DFT-r2SCAN predicts that a freestanding 5.1 nm (0001) film of Ti (titanium) in P63/mmc (22 atomic layers thick, [11-20] transport at 300 K, states projected onto atom-centered spheres) (remark: magnetic here, unlike the bulk, perhaps spuriously; functionals differ widely on its moments) has a fraction of the ballistic conductance carried by surface states (more than 75% of their weight within 5 Å of the surface) of 3 %.